Simulation summary

When AsTe2Y3 (Immm) is calculated with r2SCAN+rVV10, the g(E_F) is 0.41 per eV per atom.
When InPdZr (P63/mmc) is calculated with r2SCAN, the g(E_F) is 0.50 per eV per atom.
We ran r2SCAN on CuGa6 (Cmcm) and found that its g(E_F) is 0.35 per eV per atom.
We ran r2SCAN on Pd5Sn7 (I4mm) and found that its g(E_F) is 0.32 per eV per atom.
When BNi4Tm (P6/mmm) is calculated with r2SCAN, the g(E_F) is 0.38 per eV per atom.
When Al6CuGaLa2 (P4mm) is calculated with r2SCAN, the g(E_F) is 0.28 per eV per atom.
We ran r2SCAN on Ag3Al4Ba2Mg (P-4m2) and found that its g(E_F) is 0.63 per eV per atom.
We ran r2SCAN on IrPtSr (Imma) and found that its g(E_F) is 0.50 per eV per atom.
When NiRh2Sn (I4/mmm) is calculated with r2SCAN, the g(E_F) is 0.66 per eV per atom.
We ran r2SCAN on ScMg2In5 (I4/mmm) and found that its g(E_F) is 0.44 per eV per atom.
We ran r2SCAN on Al3Ge2Sc3Zn (P-62m) and found that its g(E_F) is 0.48 per eV per atom.
We ran r2SCAN on Ca2Ga3PdZn4 (P-4m2) and found that its g(E_F) is 0.36 per eV per atom.